Computed values

Ar at the Σ7 symmetric tilt grain boundary with [0001] tilt axis and (213̄0) boundary plane in hcp Ru, most favorable segregation site, 1 solute per 0.61 nm² by r2SCAN meta-GGA -> shortest Ar-Ru distance from the solute 2.71 Å, Bader charge of the Ar solute -0.12 e, Voronoi volume of the Ar solute 18.2 Å³